DFT results

We ran HSE06 on tetragonal NbVRh₂In (I4mm, #107) and found that its calculated VBM–CBM gap is 0.00 eV.
When monoclinic Ba₂ZnBi₂ (C2/c, #15) is calculated with HSE06, the calculated maximum bandgap in the neighbourhood of the Fermi energy is 0.570 eV and the calculated energy gap between occupied and unoccupied states is 0.570 eV.
When hexagonal Ni₂Ge (P6₃/mmc, #194) is calculated with MS0, the D(E) averaged from about 0.4 eV below to about 0.4 eV above EF is 0.555 states/eV per atom.
We ran HSE06 on lithium substituting for zinc (LiZn) in tetragonal NbPd₅Zn (P4/mmm, #123) (1-in-4 replacement) and found that its D(E) averaged from about 0.4 eV below to about 0.4 eV above EF is 0.207 states/eV per atom.
We ran vdW-DF-cx on antimony substituting for titanium (SbTi) in gamma-CuTi-type TiAg (1-in-16 replacement) (remark: doubtful: it includes the strain energy of another functional's geometry) and found that its substitution energy is -0.13 eV.
We ran HSE06 on selenium substituting for arsenic (SeAs) in monoclinic Sr₃As₂ (C2/m, #12) (1-in-14 replacement) and found that its calculated maximum bandgap in the neighbourhood of the Fermi energy is 0.311 eV and its highest spin moment of any atom is 0.007 μB.
We ran LDA on tellurium substituting for sulfur (TeS) (next to 4 Bi) in monoclinic CsCuBi₂S₄ (P2₁/m, #11) (1-in-16 replacement) (remark: doubtful: it includes the strain energy of another functional's geometry) and found that its substitution energy is 1.25 eV.
We ran PBEsol on cubic WIrO₆ (Fm3̄m, #225) and found that its D(E) averaged from about 0.4 eV below to about 0.4 eV above EF is 0.512 states/eV per atom.
When the monoclinic Ca₂Pt₂In (010) surface (C2/c, #15) (8.5 Å thick) is calculated with r2SCAN, the ⟨dNN⟩ is 2.733 Å, the slab thickness d between the centres of the outermost atoms is 7.362 Å and the closest atom–atom distance is 2.593 Å.
We ran EV93 on tetragonal MgHf₂Ga₉ (P4/mmm, #123) and found that its D(E) averaged from about 0.4 eV below to about 0.4 eV above EF is 0.407 states/eV per atom.
When the monoclinic Ba₆PtAs₂ (010) surface (C2/m, #12) (4.6 Å thick) is calculated with HSE06 (remark: doubtful: it includes the strain energy of another functional's geometry), the surface energy is 0.42 J/m².
When triclinic La₂₆As₁₃Te₁₁Br₂ (P1, #1) (close dopant pair) is calculated with HSE06 (remark: doubtful: it includes the strain energy of another functional's geometry), the E(pair) − E(isolated defects) is 0.052 eV.
We ran LDA on Co2Ni2Cu (P-3m1) and found that its magnetic moment per atom is 0.83 μB per atom.
When a neutral Pd interstitial in Pd13Tl9 (P-3m1) (44-atom cell) is calculated with r2SCAN, the maximum atomic displacement in the host lattice is 0.388 Å.
When the monoclinic In₃Ga₂P₃Sb₂ (010) surface (Cm, #8) (6.3 Å thick) is calculated with HSE06, the surface energy is 0.57 J/m².
We ran WC on the (101) surface of NbRh (P4/mmm) (6.8 Å film) and found that its D(E) averaged from about 0.2 eV below to about 0.2 eV above EF is 1.190 states/eV per atom.
When molybdenum substituting for tungsten (MoW) (site 1 of 2) in hexagonal W₂Ru₃Ir₃ (P6̄m2, #187) (1-in-6 replacement) is calculated with r2SCAN+rVV10 (remark: doubtful: it includes the strain energy of another functional's geometry), the substitution energy is 0.02 eV.
We ran r2SCAN on the (11-20) surface of ScPo (P63/mmc) (4.0 Å film) and found that its calculated VBM–CBM gap is 0.00 eV.
When orthorhombic RhPd₅ (Cmmm, #65) is calculated with HSE06, the calculated VBM–CBM gap is 0.00 eV.
We ran HSE12s on the (001) surface of HgPb2Br4 (C2/m) (14.4 Å film) and found that its ionisation energy is 6.94 eV.
We ran PBEsol on cubic BaCaY₄O₈ (F4̄3m, #216) and found that its mean electronic dielectric constant ε∞ is 3.886, its static refractive index n(0) averaged over directions is 1.971 and its birefringence Δn (ne − no) is 0.000.
When the tetragonal U₃Si (101) surface (I4/mcm, #140) (4.8 Å thick) is calculated with r2SCAN, the calculated VBM–CBM gap is 0.00 eV. Measurements on bulk U3Si (I4/mcm) find a band gap of 0 eV (metallic, no gap).
When orthorhombic CoInAgCu₂ (Cmcm, #63) is calculated with HSE06, the magnetic moment per atom is 0.36 μB per atom.
We ran HSE06 on the tetragonal Ag₂HgSiSe₄ (100) surface (I4̄2m, #121) (11.7 Å thick) and found that its surface energy is 0.35 J/m².
When the tetragonal PtNi₂Ga (100) surface (I4̄m2, #119) (7.5 Å thick) is calculated with PET-OMat-S (machine-learned potential), the surface energy is 1.82 J/m².
We ran r2SCAN on sulfur substituting for phosphorus (SP) (9-fold site) in hexagonal Ca₂Ni₁₂P₇ (P6̄, #174) (1-in-14 replacement) and found that its a is 9.012 Å, its c lattice constant is 3.668 Å, its average distance from the dopant site to its 9 nearest neighbors is 2.514 Å and its relative change in mean atomic volume is 0.462 %.
When tetragonal TiWCu (P4/nmm, #129) is calculated with PET-OMat-S (machine-learned potential), the G_VRH is 79.83 GPa, the aggregate Young's modulus Y (VRH) is 208.2 GPa, the stiffness matrix element C11 is 266.2 GPa, the stiffness matrix element C12 is 153.2 GPa, the stiffness matrix element C13 is 116.8 GPa and the stiffness matrix element C33 is 286.3 GPa.
We ran r2SCAN on the hexagonal Ta₃Te₄ (0001) surface (P6₃/m, #176) (3.6 Å thick) and found that its D(E) averaged from about 0.2 eV below to about 0.2 eV above EF is 0.628 states/eV per atom.
We ran HSE06 on the tetragonal YScN₂ (110) surface (I4₁/amd, #141) (13.3 Å thick) and found that its ionisation energy is 3.59 eV.
We ran optB88-vdW+U+SOC on Gd substituting for In in delafossite CuInO2 (R-3m) (1 in 7) and found that its calculated maximum bandgap in the neighbourhood of the Fermi energy is 0.759 eV and its calculated energy gap between occupied and unoccupied states is 0.759 eV.
When the tetragonal AgCuTl₂Cl₆ (100) surface (I4/mmm, #139) (10.3 Å thick) is calculated with r2SCAN, the ⟨dNN⟩ is 2.488 Å, the slab thickness d between the centres of the outermost atoms is 10.07 Å and the closest atom–atom distance is 2.209 Å.
We ran HSE06 on hexagonal LaYO₃ (P6/mmm, #191) and found that its heat of formation is -3.38 eV per atom.